{"formula": "CsZnTiOF5", "sg": "Imma", "case": "temperature: 600, doping: 21", "xc": "r2SCAN with spin-orbit coupling", "inertial (conductivity) effective mass at 10²¹ electrons/cm³ and 600 K [m0]": 2.25, "power factor S²σ at optimal electron doping at 600 K for a relaxation time of 10 fs [μW/(cm K²)]": 47.3, "peak thermoelectric power factor (PF) for electrons along the most favorable axis at 600 K with a constant relaxation time of 10 fs [μW/(cm K²)]": 141.4, "hole conductivity effective mass at p = 10²¹ cm⁻³ and 600 K [m0]": 2.27, "p-type power factor maximised over carrier concentration at 600 K for a 10 fs scattering time [μW/(cm K²)]": 37.7, "(S²σ)_max for hole doping along the highest-PF axis (CRTA, τ = 10 fs, T = 600 K) [μW/(cm K²)]": 98.7}